r2SCAN+rVV10 run on orthorhombic BaAg2(011)/cubic ZnSe(110) interface finished: minimum distance across the interface d_min = 2.58 Å, interface dipole Δ = -2.49 eV
r2SCAN+rVV10 run on hexagonal ZrNi3(0001)/fcc Au(111) interface finished: ideal work of separation = 3.23 J/m^2, minimum distance across the interface d_min = 2.50 Å, work function of ZrNi3 minus that of Au = -0.625 eV
HSE06 + SOC run on junction between Ge and SiGe (Ge fraction 0.875) grown on Si0.75Ge0.25(110) finished: conduction band offset (Si0.125Ge0.875 relative to Ge) = -0.0214 eV, valence band offset (Ge relative to Si0.125Ge0.875) = 0.138 eV, calculated energy gap of Ge = 0.432 eV, calculated energy gap of Si0.125Ge0.875 = 0.549 eV
r2SCAN+rVV10 run on cubic KMnF3(100)/cubic BaSnO3(100) interface finished: ideal work of separation = 1.78 J/m^2, minimum distance across the interface d_min = 2.00 Å, interface dipole Δ = 1.45 eV
r2SCAN+rVV10 run on Ba4P2O (space group #64) finished: mean atomic volume = 31 Å³/atom
r2SCAN+rVV10 run on Pm-3m VTc(111) on P63/mmc GaSe(0001) (remark: this method failed a lab check: work of separation) finished: ideal work of separation = 1.19 J/m^2
r2SCAN+rVV10 run on hexagonal Ti2AlC(0001)/chalcopyrite MgGeAs2(100) interface (remark: this method failed a lab check: work of separation) finished: ideal work of separation = 3.35 J/m^2
r2SCAN+rVV10 with HSE06 band edges run on 1L-MoSi2N4/1L-phosphorene (remark: this method failed a lab check: barrier for holes) finished: valence band offset (phosphorene relative to MoSi2N4) = 0.604 eV